First-principles data

According to PBEsol, hexagonal KHI2 [P63/mmc, No. 194] has an average high-frequency dielectric constant of 2.815, a directionally averaged long-wavelength refractive index of 1.678 and a birefringence (ne − no) of 0.399.

According to HLE16, rhombohedral ordered Mg0.5Zn1.5GeO4 [R-3m, No. 166] has an average high-frequency dielectric constant of 3.354, a directionally averaged long-wavelength refractive index of 1.831 and a birefringence (ne − no) of 0.018.

At the r²SCAN level, CdMg2Te3 [Imm2] shows an average high-frequency dielectric constant of 5.644 and a directionally averaged long-wavelength refractive index of 2.376.

According to PBEsol, tetragonal Ga2AlBAs4 [P-42m, No. 111] (remark: doubtful) has an average high-frequency dielectric constant of 12.91 and a directionally averaged long-wavelength refractive index of 3.593.